Within HSE06 on r2SCAN+rVV10 geometries, an isolated slab with 6 metal-atom layers built from bulk ferroelectric Pca21 ZrO2 in the (001) orientation (polar axis c, in-plane lattice relaxed, with areas as cut, with 1 × (OH⁻ added on the positive face and H⁺ added on the negative face) per 27 Å² cell) (remark: this method missed its lab check; sensitive to the arrangement of H; the k-mesh can miss a band edge) is found to have an IE from the bulk valence band edge (P⁺ face) of 7.45 eV and an IP (bulk VBM, P⁻ surface) of 7.40 eV. Within r2SCAN+rVV10, an isolated slab with 8 metal-atom layers built from bulk ferroelectric Pca21 HfO2 in the (001) orientation (polarized along c, with F⁻ adsorbates on the positive surface and fluorine substituted for oxygen on the negative, each at a coverage of 1 per 26 Å²) (remark: not checked against measurements; the k-mesh can miss a band edge) is found to have an ionisation energy of the positively polarised face of 6.61 eV, an E_vac − E_VBM at the negative polar surface of 7.38 eV, an EA of the positively polarized surface of 2.42 eV, a χ (P⁻ surface) of 3.18 eV and a theoretical band-gap energy (counting any surface states) of 4.19 eV. a free-standing (010) slab of monoclinic (P21/c) Hf0.5Zr0.5O2 with 6 cation layers (1 H2O adsorbed on each side of the slab per 27 Å² cell, alternating Hf and Zr cation planes) was studied in HSE06 on r2SCAN+rVV10 geometries (remark: not checked against measurements; sensitive to the arrangement of H; the k-mesh can miss a band edge), where its ionization potential (IP) at the face with the higher vacuum level equals 7.85 eV, its IE (lower-E_vac face) equals 7.62 eV, its E_vac − E_CBM at the surface with the higher vacuum level equals 2.31 eV, its electron affinity (E_vac − E_C), lower-E_vac surface equals 2.08 eV and its theoretical band-gap energy (counting any surface states) equals 5.54 eV.